DFT results

Q: What does r²SCAN give for CsLiAu2Cd [I-4m2]?
A: The volume is 26.7 Å³ per atom.